First-principles data

initially clean Cu(100) with 3.9 Cl atoms added per nm², recoil ejection of Cu from the surface, 0 K, 1.01 nm² cell, one trajectory: Cu kicked outward along the normal with 5.417 eV, 8 Cu-Cu and 1 Cu-Cl bonds to the surface, 1.69 Å below the topmost atom / r²SCAN molecular dynamics / force pulling the Cu atom back toward the surface at 14.24 fs 1.62 eV/Å / force pulling the Cu atom back toward the surface at 26.28 fs 2.16 eV/Å / force pulling the Cu atom back toward the surface at 42.24 fs 1.56 eV/Å / force pulling the Cu atom back toward the surface at 60.02 fs 1.52 eV/Å / force pulling the Cu atom back toward the surface at 80.7 fs 1.44 eV/Å / force pulling the Cu atom back toward the surface at 105.93 fs 1.23 eV/Å